According to GGA-PBEsol, a neutral vacant Al site (next to 8 Pt) in intermetallic RuRhPt2Al4 (space group P4mm) (32-atom cell, μi = μi(pure element)) has a formation energy of 1.5 eV. At the GGA-PBEsol level, a neutral Se-on-Pb antisite (next to 4 Se and 2 Te) in Pb4Se3Te (space group Cmmm) (32-atom cell, from the pure elements) shows a formation energy of 2.0 eV. According to r2SCAN+D4, neutral N in an interstitial position in As (space group P-3m1) (36-atom cell, μi = μi(pure element)) has a formation energy of 2.1 eV. At the mBEEF level, a neutral H interstitial in Sc6ZnBi2 (space group P-62m) (27-atom cell, from the pure elements) (remark: doubtful: it includes the strain energy of another functional's geometry) shows a formation energy of -0.8 eV.